Relaxed structures from a DFT study of the reaction O-Al(iBu)2* → O-AlH(iBu)* + Me2C=CH2 (β-hydride elimination; following O-H* + Al(iBu)3 → O-Al(iBu)2* + isobutane; the grafted Al is bonded to one O and one OH of the surface) on α-cristobalite SiO2(101) with 4.9 single silanols per nm²

They can include metastable forms, forms that only their symmetry keeps from distorting, and reference structures, such as a clean host or a free molecule. Many lattices were held, and may come from another functional. Learned potentials proposed many of the starting structures, and made any amorphous part.

A slab (1 Al, 4 C, 25 H, 64 O and 32 Si atoms), relaxed in r2SCAN+rVV10 with the first 40 atoms held:
126
Lattice="12.8567 0 0 -2.0524 12.6918 0 0 0 27.5" pbc="T T F"
H 7.08 2.814 6
H 3.353 5.987 6
H -0.375 9.16 6
H 8.755 12.333 6
H 1.73 0.184 6.474
H 10.859 3.357 6.474
H 7.132 6.53 6.474
H 3.405 9.703 6.474
O 5.86 1.102 7.332
O 2.133 4.275 7.332
O 11.262 7.448 7.332
O 7.535 10.621 7.332
Si 6.589 2.542 7.355
Si 2.862 5.715 7.355
Si -0.866 8.888 7.355
Si 8.264 12.061 7.355
Si 2.254 0.295 7.843
O 9.267 0.518 7.773
Si 11.383 3.467 7.843
O 5.539 3.691 7.773
Si 7.656 6.64 7.843
O 1.812 6.864 7.773
Si 3.929 9.813 7.843
O 10.941 10.037 7.773
O 0 2.816 7.898
O 9.129 5.989 7.898
O 5.402 9.162 7.898
O 1.675 12.335 7.898
Si 5.232 0.017 8.345
O 2.383 1.84 8.29
Si 1.505 3.19 8.345
O 11.512 5.013 8.29
Si 10.634 6.363 8.345
O 7.785 8.186 8.29
Si 6.907 9.536 8.345
O 4.058 11.358 8.29
O 7.806 2.577 8.414
O 4.078 5.75 8.414
O 0.351 8.923 8.414
O 9.481 12.096 8.414
Si 9.11 1.722 8.848
Si 1.646 8.064 8.849
O 10.41 2.679 8.864
Si 5.378 4.893 8.854
O 6.681 5.848 8.865
O 2.953 9.017 8.87
Si 10.777 11.239 8.851
O -0.771 12.188 8.868
O 1.556 3.836 9.818
O 10.683 7.01 9.82
O 6.903 10.157 9.838
O 5.26 0.605 9.853
O 8.941 1.156 10.348
O 1.407 7.478 10.336
O 10.539 10.675 10.345
O 5.19 4.321 10.354
O 0.175 2.084 11.199
O 9.209 5.329 11.186
Si 4.633 0.357 11.319
Si 0.896 3.534 11.251
Si 10.007 6.736 11.252
O 5.472 8.516 11.311
Si 6.273 9.927 11.307
O 1.784 11.635 11.324
O 3.613 1.571 11.648
O -0.174 4.696 11.586
O 8.99 7.935 11.599
O 5.283 11.145 11.681
Si 9.447 1.382 11.87
Si 5.684 4.524 11.886
Si 1.913 7.613 11.864
Si 11.065 10.827 11.867
O 3.391 6.992 12.017
O -0.325 10.17 11.994
O 10.918 0.76 12.102
O 7.16 3.911 12.108
O 9.57 2.949 12.25
Si 8.703 4.306 12.344
O 5.79 6.086 12.283
O 2.027 9.162 12.324
O -1.639 12.378 12.304
Si 12.47 1.089 12.359
O 2.054 3.582 12.38
O 11.163 6.709 12.387
Si 4.901 7.435 12.379
O 7.459 9.917 12.404
Si 1.193 10.561 12.383
O 5.78 0.376 12.46
Si -0.391 5.815 12.737
O 8.397 0.63 12.823
Si 3.377 2.73 12.756
O 4.649 3.721 12.839
O 0.892 6.8 12.826
Si 8.77 9.043 12.763
O 10.042 10.042 12.841
Si 5.107 12.286 12.83
O -0.161 1.825 13.801
O 8.907 5.032 13.794
O 4.896 8.061 13.877
O 1.362 11.106 13.889
H 0.743 1.781 14.15
O -0.724 5.068 14.146
O 3.005 2.057 14.196
H -0.451 4.143 14.219
H 9.8 4.978 14.165
H 8.644 7.353 14.215
O 8.489 8.306 14.182
H 5.73 8.38 14.243
O 5.089 11.685 14.322
H 3.533 1.3 14.47
H -0.886 8.596 14.504
H 4.317 11.256 14.717
Al 1.83 10.117 15.221
H -0.937 10.933 15.327
C -0.792 8.766 15.587
H 1.132 7.752 15.684
H 10.381 10.141 15.662
H 3.229 10.566 15.828
C -1.41 10.127 15.901
H 10.241 7.67 16.032
C 0.7 8.727 15.959
H 11.713 6.677 16.095
C 11.298 7.663 16.315
H -1.301 10.357 16.968
H 0.801 8.775 17.056
H 11.352 7.819 17.398
